Within r2SCAN+rVV10, trigonal Y3SeBr7 (P3m1) is found to have a layer strain upon isolation from the bulk of 0.3 %, an interlayer d-spacing of the bulk of 6.30 Å and a d_min (interlayer, atom to atom) of 3.90 Å.
Ba2MgRh (R3m) was studied in r2SCAN+rVV10, where its layer strain upon isolation from the bulk equals 0.4 %, its interlayer d-spacing of the bulk equals 8.39 Å and its d_min (interlayer, atom to atom) equals 4.84 Å.
rhombohedral MnGe2Se4 (R-3m) was studied in r2SCAN+rVV10, where its layer strain upon isolation from the bulk equals 0.0 %, its interlayer d-spacing of the bulk equals 12.79 Å and its d_min (interlayer, atom to atom) equals 3.77 Å.
monoclinic CuNb4Se8 (C2/m) was studied in r2SCAN+rVV10, where its layer strain upon isolation from the bulk equals 0.0 %, its interlayer d-spacing of the bulk equals 12.68 Å and its d_min (interlayer, atom to atom) equals 3.57 Å.